reaction IrH(PF3)4(g) + CH3OH(g) + 7/4 O2(g) → Ir(s) + 4 PF3(g) + CO2(g) + 5/2 H2O(g)
functional: RPBE//rev-vdW-DF2
remark: this method missed its lab check, putting depositions too far uphill
ΔE_elec of reaction: -5.81 eV
ΔG at 200 °C with each gas at 1 bar: -8.71 eV
ΔG at 300 °C with each gas at 1 bar: -9.28 eV
ΔG at 400 °C with each gas at 1 bar: -9.84 eV

Mo₃Si in Pm3̄n, molybdenum atoms randomly occupying silicon lattice sites, Si-site fraction 25%, overall site fraction 6.2/100
functional: GGA-PBEsol
typical nearest-neighbour Si–Si separation: 4.21 Å
typical separation of Si from its nearest Mo neighbour: 2.70 Å
typical nearest-neighbour Mo–Mo separation: 2.43 Å

amorphous In-Zn oxide (In:Zn = 2:1), In atom (bonded to 6 O and 1 H; to 6 O without the defect; 2.10 Å from the defect) at interstitial H (charge -1; as H on metal; nearest metals In at 1.8 Å, In at 2.1 Å, In at 2.7 Å, Zn at 3.1 Å and Zn at 3.4 Å)
functional: r2SCAN meta-GGA
remark: not checked against measurements; a learned potential made the glass; usually not the lowest form at this charge; without the cell's charged background, about 0.2 eV higher per unit of positive charge; with the core hole its sign may differ
initial-state indium 1s core-electron binding energy minus its mean value in the film without defects: 0.42 eV
In 1s binding energy shift without final-state effects, relative to the same atom in the absence of the defect: 0.03 eV

polar orthorhombic (Pca21) ZrO2 with uncompensated vacancies on 1.56% of the O sites, (001) film at -2% biaxial strain, Zr32O63 cell
functional: r²SCAN+rVV10
remark: not checked against measurements
calculated band gap (counting any defect levels): 1.76 eV

Ir3Ta in Pm-3m, coherent twin boundary on (111)
functional: PBEsol on r²SCAN geometries
remark: not checked against measurements
planar fault energy: -12.4 mJ/m²

amorphous indium gallium zinc oxide with an atomic ratio of In:Ga:Zn = 2:1:1, Ga atom (bonded to 4 O; 2.31 Å from the defect) at an O vacancy (charge +2; the missing O was bonded to 1 In and 2 Ga; nearest metals Ga at 2.3 Å, In at 2.5 Å, Ga at 2.6 Å, In at 3.1 Å and In at 3.6 Å)
functional: LAK on r²SCAN geometries
remark: such values missed their lab check; a learned potential made the glass
⁷¹Ga C_Q: 22.7 MHz

strontium–cesium neutral-atom pair in isolation, lowest-energy state found, zero impact parameter, as a function of c.m. collision energy
functional: scalar-relativistic MP2
remark: not checked against measurements
closest-approach distance at 1 eV: 3.278 Å
closest-approach distance at 3 eV: 2.639 Å
closest-approach distance at 10 eV: 2.079 Å
closest-approach distance at 30 eV: 1.684 Å
closest-approach distance at 100 eV: 1.300 Å
closest-approach distance at 300 eV: 0.980 Å

oxygen interstitial (O_i) in amorphous In-Zn oxide with In:Zn = 5:1, at a site where it rests at charge 0 as a peroxide ion, with O bonded to Zn at 1.98 Å, Zn at 2.05 Å, In at 2.22 Å, and O bonded to Zn at 2.01 Å, In at 2.42 Å, In at 2.44 Å
functional: HSE06 (relaxed in HSE06)
remark: a learned potential made the glass; not checked against measurements, and a related check on crystals missed; one site in one model
(-/0) CTL below the CBM: -0.09 eV
(-/0) CTL above the VBM: 2.05 eV